## InAlN2 (space group P3m1)
r²SCAN0 results
calculated largest eigenvalue gap in the neighborhood of the Fermi level: 2.749 eV
calculated E$_{gap}$ (HOMO-LUMO): 2.749 eV
measured: Al0.5In0.5N (alloy, wurtzite, P63mc): optical gap = 2.56 eV (film, sputtered on sapphire, degenerate n-type 10^20-10^21 cm-3, Burstein-Moss shifted)